First-principles data

At the TASK level, an O vacancy near the interface of SiO2 on 4H-SiC(11-20) (3.0 Å into the amorphous SiO2 from interface 2, at a site bonded to 2 Si) (remark: one site in one model; a metastable level in HSE06; the same calculation in HSE06 missed its lab check) shows an ε(+2/+1) − E_VBM, 4H-SiC of 0.32 eV.